tetragonal cobalt thiogallate (CoGa2S4) (I-4) was studied in r2SCAN and PBEsol+U, where its optical permittivity ε_opt equals 6.96, its ionic dielectric constant ε_ion equals 2.50, its refractive index equals 2.64, its double refraction equals 0.068, its normal-incidence reflectance below the band gap equals 0.203 and its electronic polarizability equals 23.0 Å³ per formula unit.

monoclinic FeCaBaN2 (C2/m) was studied in r2SCAN and HSE06, where its optical permittivity ε_opt equals 6.37, its ionic dielectric constant ε_ion equals 7.33, its refractive index equals 2.52, its double refraction equals 0.328, its normal-incidence reflectance below the band gap equals 0.187 and its electronic polarizability equals 15.1 Å³ per formula unit.